crystal & space group & theory & remark & result & lab value \\
\hline
InPbTi6 & R-3m & r²SCAN & - & shear modulus μ 38 GPa; E 102 GPa & - \\
CrNiO3 & R3c & r2SCAN+U+rVV10 & - & density 5.62 g/cm^3; decomposition energy ΔEd (compound minus competing phases) 51 meV atom⁻¹; density of states at the Fermi level 0.19 per eV per atom & - \\
KLa2NbO6 & P2_1/c & HSE06 & - & theoretical direct band gap 5.30 eV & - \\
CsAuO & I4/mmm & PBE & - & density 6.75 g/cm^3; decomposition energy ΔEd (compound minus competing phases) -74 meV atom⁻¹; cohesion energy 3.15 eV atom⁻¹ & CsAuO (tetragonal, KAgO type, I-4): density 7.26 g/cm³ (directly measured density) \\
Ba9Dy4Ga2O18 & Fmmm & HSE06 & 4f levels left out & theoretical energy band gap 3.6 eV & - \\
AgCa2YSe4 & Cmmm & r²SCAN & - & net spin moment 0.0 μ_B/atom & - \\
C4Mo2TiV & P-3m1 & r²SCAN & - & E_f -0.5 eV atom⁻¹ & - \\
F18Mn5Ni4 & P321 & r2SCAN+U & - & net spin moment 0.0 μ_B/atom & - \\
F3Na4O2Sc & C2/m & r²SCAN & - & net spin moment 0.0 μ_B/atom & - \\
AlLi3S3 & C2 & G0W0@r2SCAN (without spin-orbit coupling, for such light atoms) & - & smallest direct bandgap in single-shot GW (G₀W₀) with spin–orbit effects 6.01 eV; theoretical difference between the direct and fundamental band gaps (G0W0+SOC) 0.20 eV & - \\
Co2F6Na & C2 & r2SCAN+U & - & V/N 12 Å³/atom & - \\
K2Nb2O9W & Cm & r²SCAN & - & net spin moment 0.0 μ_B/atom & - \\